First-principles data

cubic IrAl2 (space group Fm-3m, No. 225); MACE-MPA-0 (machine-learned potential); bulk modulus K: 138 GPa
tetragonal WAlGe (space group I4mm, No. 107); PET-OMat-S (machine-learned potential); bulk modulus K: 158 GPa
NaSnCl3 (space group Cm); MACE-MPA-0 (machine-learned potential); bulk modulus K: 10 GPa
orthorhombic OsRhPtNi (space group Pmmm, No. 47); SevenNet-0 (machine-learned potential); bulk modulus K: 270 GPa